cubic F6 Fr2 Ni1 (space group Fm-3m), +0.75% biaxial strain in the (001) plane | DFT-HSE06 | computed VBM–CBM gap: 4.47 eV
monoclinic Hf1 Se6 Ti2 (space group C2/m), -0.8% biaxial strain in the (001) plane | DFT-r2SCAN (remark: doubtful: the gap is so narrow that the bands may be crossed or inverted) | computed VBM–CBM gap: 0.03 eV